Calculated properties

Formula; Space group; Case; Method; Remark; ⁵⁵Mn NQCC (eQV_zz/h) [MHz]
wurtzite GaN; P63mc; Ge on Ga's site next to Mn on Ga's site, charge 0, spin 5/2, about C1 symmetry, nucleus: Mn with 4 N at 2.06 to 2.11 Å, part of the defect and with the most spin; PBEsol on HSE06 geometries; not checked against measurements; 15.9